Relaxed structures from a DFT study of these cases:
- Sc in place of one Si atom in the top plane of the Co/Si-terminated CoSi2(110) surface
- Sc in place of one Si atom 1.9 Å below the Co/Si-terminated CoSi2(110) surface
- Sc in place of one Si atom 3.8 Å below the Co/Si-terminated CoSi2(110) surface

They can include metastable forms, forms that only their symmetry keeps from distorting, and reference structures, such as a clean host or a free molecule. Many lattices were held, and may come from another functional. Learned potentials proposed many of the starting structures, and made any amorphous part.

A slab (24 Co, 1 Sc and 47 Si atoms), relaxed in rev-vdW-DF2 with the first 24 atoms held:
72
Lattice="9.2596 0 0 -3.0865 8.73 0 0 0 23" pbc="T T F"
Si 0.772 1.091 5.5
Co 3.086 1.091 5.5
Si 5.401 1.091 5.5
Co 0 3.274 5.5
Si 2.315 3.274 5.5
Si 6.945 3.274 5.5
Si -0.772 5.456 5.5
Si 3.858 5.456 5.5
Co 6.173 5.456 5.5
Si 0.772 7.639 5.5
Co 3.086 7.639 5.5
Si 5.402 7.639 5.5
Co 0 0 7.39
Si 2.315 0 7.39
Si 6.945 0 7.39
Si -0.772 2.183 7.39
Si 3.858 2.183 7.39
Co 6.173 2.183 7.39
Si 0.772 4.365 7.39
Co 3.087 4.365 7.39
Si 5.401 4.365 7.39
Si -2.315 6.548 7.39
Co 0 6.548 7.39
Si 2.315 6.548 7.39
Si 0.773 1.09 9.286
Co 3.09 1.088 9.273
Si 5.406 1.09 9.288
Co -0.002 3.272 9.3
Si 2.313 3.272 9.286
Si 6.943 3.275 9.286
Si -0.773 5.453 9.286
Si 3.852 5.453 9.29
Co 6.169 5.459 9.273
Si 0.771 7.632 9.29
Co 3.084 7.635 9.286
Si 5.398 7.643 9.288
Co 9.255 0.007 11.182
Si -0.77 2.185 11.195
Si 3.859 2.194 11.158
Co 6.18 2.181 11.182
Si 0.762 4.352 11.213
Co 3.07 4.361 11.179
Si 5.391 4.358 11.153
Co 0.001 6.531 11.179
Si 2.315 6.549 11.186
Si -2.304 6.553 11.157
Si -0.776 8.718 11.153
Si 3.853 8.723 11.188
Co 3.092 1.092 12.984
Co 6.172 5.464 12.984
Si 0.784 1.071 13.099
Si 5.398 1.103 13.103
Co -0.013 3.257 13.119
Si 2.317 3.301 13.144
Si 6.919 3.281 13.099
Si -0.747 5.468 13.144
Si 3.865 5.46 13.07
Si 0.772 7.647 13.07
Co 3.084 7.637 13.069
Si 5.412 7.641 13.103
Si 8.384 2.041 14.856
Si 3.785 2.156 14.944
Si 6.944 6.474 14.943
Si 2.332 0.139 14.962
Co 6.117 2.191 14.976
Co 3.24 4.377 14.955
Si 5.527 4.433 14.962
Si 2.302 6.528 14.958
Co -0.038 6.696 14.955
Co -3.064 8.684 14.976
Si 3.838 8.706 14.974
Sc 0.735 4.312 15.358

A slab (24 Co, 1 Sc and 47 Si atoms), relaxed in rev-vdW-DF2 with the first 24 atoms held:
72
Lattice="9.2596 0 0 -3.0865 8.73 0 0 0 23" pbc="T T F"
Si 0.772 1.091 5.5
Co 3.086 1.091 5.5
Si 5.401 1.091 5.5
Co 0 3.274 5.5
Si 2.315 3.274 5.5
Si 6.945 3.274 5.5
Si -0.772 5.456 5.5
Si 3.858 5.456 5.5
Co 6.173 5.456 5.5
Si 0.772 7.639 5.5
Co 3.086 7.639 5.5
Si 5.402 7.639 5.5
Co 0 0 7.39
Si 2.315 0 7.39
Si 6.945 0 7.39
Si -0.772 2.183 7.39
Si 3.858 2.183 7.39
Co 6.173 2.183 7.39
Si 0.772 4.365 7.39
Co 3.087 4.365 7.39
Si 5.401 4.365 7.39
Si -2.315 6.548 7.39
Co 0 6.548 7.39
Si 2.315 6.548 7.39
Si 0.772 1.087 9.291
Co 3.09 1.085 9.292
Si 5.406 1.091 9.287
Co -0.003 3.267 9.309
Si 2.315 3.265 9.277
Si 6.946 3.274 9.286
Si -0.771 5.453 9.283
Si 3.857 5.454 9.281
Co 6.172 5.462 9.275
Si 0.77 7.633 9.287
Co 3.088 7.639 9.269
Si 5.405 7.65 9.292
Si 5.395 4.359 11.148
Si 2.31 6.535 11.138
Co 0.001 0.016 11.191
Si 6.951 0.004 11.156
Si -0.746 2.216 11.247
Si 3.85 2.162 11.207
Co 6.185 2.184 11.179
Si 0.765 4.347 11.212
Co 3.081 4.35 11.158
Si -2.315 6.548 11.169
Co -0.006 6.535 11.174
Si -0.762 8.727 11.195
Co 6.156 5.446 13.025
Si 3.852 5.464 13.048
Co 3.075 7.626 12.989
Si 0.757 1.043 13.092
Co 3.051 1.075 13.103
Si 5.387 1.063 13.062
Si 2.36 3.313 13.075
Si 6.946 3.277 13.074
Si -0.777 5.436 13.076
Si 0.772 7.612 13.085
Si 5.403 7.642 13.107
Co 0.05 3.297 13.183
Co 6.144 2.136 14.892
Si 8.312 2.101 14.878
Si 5.382 4.325 14.911
Co 3.115 4.405 14.928
Si -2.292 6.524 14.9
Co 0.067 6.466 14.909
Si 3.853 8.646 14.944
Si 3.96 2.129 15.012
Si 2.391 6.568 14.978
Si -0.693 8.582 15.009
Co -3.046 8.712 14.992
Sc 1.495 2.395 15.532

A slab (24 Co, 1 Sc and 47 Si atoms), relaxed in rev-vdW-DF2 with the first 24 atoms held:
72
Lattice="9.2596 0 0 -3.0865 8.73 0 0 0 23" pbc="T T F"
Si 0.772 1.091 5.5
Co 3.086 1.091 5.5
Si 5.401 1.091 5.5
Co 0 3.274 5.5
Si 2.315 3.274 5.5
Si 6.945 3.274 5.5
Si -0.772 5.456 5.5
Si 3.858 5.456 5.5
Co 6.173 5.456 5.5
Si 0.772 7.639 5.5
Co 3.086 7.639 5.5
Si 5.402 7.639 5.5
Co 0 0 7.39
Si 2.315 0 7.39
Si 6.945 0 7.39
Si -0.772 2.183 7.39
Si 3.858 2.183 7.39
Co 6.173 2.183 7.39
Si 0.772 4.365 7.39
Co 3.087 4.365 7.39
Si 5.401 4.365 7.39
Si -2.315 6.548 7.39
Co 0 6.548 7.39
Si 2.315 6.548 7.39
Si 5.376 7.603 9.249
Si 0.766 1.083 9.301
Co 3.08 1.09 9.273
Si 5.397 1.096 9.289
Co 0.001 3.268 9.273
Si 2.317 3.277 9.286
Si 6.942 3.251 9.307
Co 6.179 5.439 9.289
Si -0.765 5.454 9.29
Si 3.858 5.455 9.287
Si 0.751 7.628 9.307
Co 3.068 7.639 9.29
Co 6.126 8.663 11.125
Si 3.841 2.198 11.157
Co 6.144 2.167 11.21
Si 8.47 2.185 11.165
Si 0.793 4.354 11.157
Co 3.103 4.388 11.173
Si 5.414 4.363 11.198
Co -0.004 6.515 11.211
Si 6.942 6.531 11.191
Si 2.309 6.558 11.198
Si -0.763 8.714 11.166
Si 3.843 8.722 11.192
Co 3.204 1.091 13.033
Co -0.039 3.385 13.032
Si 6.942 3.25 13.141
Si 2.355 3.332 13.121
Si 3.848 5.441 13.121
Co 6.173 5.446 13.093
Si 0.75 7.628 13.141
Co 3.078 7.635 13.096
Si 5.382 7.61 13.146
Sc 0.774 1.096 13.189
Si 5.475 1.113 13.172
Si -0.775 5.533 13.173
Si 5.384 4.362 14.949
Si 2.315 6.528 14.946
Si 6.971 0.029 14.96
Si 3.819 2.151 14.973
Co 6.163 2.21 15.047
Si 0.754 4.314 14.976
Co 3.097 4.379 15.028
Co 0.029 6.547 15.048
Si -2.298 6.578 14.963
Si -0.807 2.281 15.091
Si -0.669 8.728 15.088
Co 6.148 8.694 15.152

A slab (24 Co, 1 Sc and 47 Si atoms), relaxed in rev-vdW-DF2 with the first 24 atoms held:
72
Lattice="9.2596 0 0 -3.0865 8.73 0 0 0 23" pbc="T T F"
Si 0.772 1.091 5.5
Co 3.086 1.091 5.5
Si 5.401 1.091 5.5
Co 0 3.274 5.5
Si 2.315 3.274 5.5
Si 6.945 3.274 5.5
Si -0.772 5.456 5.5
Si 3.858 5.456 5.5
Co 6.173 5.456 5.5
Si 0.772 7.639 5.5
Co 3.086 7.639 5.5
Si 5.402 7.639 5.5
Co 0 0 7.39
Si 2.315 0 7.39
Si 6.945 0 7.39
Si -0.772 2.183 7.39
Si 3.858 2.183 7.39
Co 6.173 2.183 7.39
Si 0.772 4.365 7.39
Co 3.087 4.365 7.39
Si 5.401 4.365 7.39
Si -2.315 6.548 7.39
Co 0 6.548 7.39
Si 2.315 6.548 7.39
Si 0.775 1.074 9.302
Co 3.101 1.111 9.275
Si 5.411 1.096 9.298
Co 0.003 3.261 9.282
Si 2.316 3.284 9.298
Si 6.933 3.265 9.306
Si 3.854 5.442 9.306
Co 6.148 5.421 9.267
Si -0.744 5.455 9.287
Si 0.754 7.636 9.302
Co 3.074 7.638 9.282
Si 5.39 7.664 9.287
Co -0.024 0.118 11.245
Si 2.358 0.061 11.204
Si 3.85 2.171 11.208
Co 6.157 2.165 11.221
Si 8.447 2.258 11.18
Co 3.075 4.344 11.221
Si 5.377 4.33 11.234
Si 0.764 4.362 11.191
Si 2.399 6.534 11.18
Co 0.12 6.564 11.246
Si 3.857 8.722 11.191
Sc -2.303 6.565 11.29
Co 3.102 1.113 13.099
Co -0.002 3.242 13.058
Co 3.057 7.627 13.058
Si 0.785 1.07 13.196
Si 5.409 1.092 13.16
Si 6.937 3.223 13.163
Si 2.313 3.281 13.16
Si -0.698 5.437 13.216
Si 3.813 5.432 13.163
Si 0.747 7.644 13.196
Si 5.358 7.702 13.216
Co 6.126 5.39 13.267
Si -2.253 6.636 14.919
Si 2.349 0.049 15.046
Si 3.833 2.147 15.037
Co 6.184 2.128 15.046
Si -0.76 2.231 15.021
Si 5.3 4.222 14.993
Si 0.708 4.315 15.02
Co 3.031 4.357 15.045
Si 2.356 6.575 15.021
Si 3.832 8.653 15.02
Co -0.001 0.032 15.078
Co 0.031 6.558 15.078
